Calculated properties

[r2SCAN] Mn impurity at the Sigma 11 (113) symmetric tilt boundary about [1-10] in fcc Ir, one impurity atom per 0.86 nm² (remark: not checked against measurements): free-surface segregation energy from a substitutional site in bulk Ir (negative if bound) (solute left where the cleavage finds it) = -0.42 eV
[r2SCAN] cobalt at the coincidence-lattice interface of iridium (111) with the nitrogen-terminated (111) face of TiN, solute coverage 1 atom per 1.02 nm², 16:13 coincidence cell, 13.9° rotation, TiN strained 0.8% and 0.8% (remark: not checked against measurements; an idealized interface, with no sites tried inside the TiN): free-surface segregation energy from a substitutional site in bulk Ir (negative if bound) (solute on the Ir fracture surface) = -1.55 eV
[r2SCAN] Si at the coincidence interface of Ir(111) with Si-terminated 3C-SiC(111), solute coverage 1 atom per 0.77 nm², 4:3 coincidence cell, 30° rotation, SiC strained 1.9% and 1.9% (remark: not checked against measurements; an idealized interface, with no sites tried inside the SiC; the conductor would break within itself first): free-surface segregation energy from a substitutional site in bulk Ir (negative if bound) (solute on the Ir fracture surface) = -0.99 eV